First-principles data

WC gives the (110) surface of MgLuLi2 (Fm-3m) (5.0 Å film) a density of states within about 0.2 eV of the Fermi level of 0.939 states/eV per atom.
HSEsol gives a two-dimensional (2D) nanosheet of Bi$_5$SbSeTe$_8$ an electron affinity of 4.46 eV.
SevenNet-l3i5 (machine-learned potential) gives Ni$_2$Pt$_4$Ge$_3$ (Amm2) a volume of 15.0 Å³ per atom.
HSE06@PBE gives Mo$_4$S$_3$Se$_2$Te$_3$ (Cm) a calculated widest gap near the Fermi level of 0.974 eV and a calculated gap between filled and empty levels of 0.974 eV.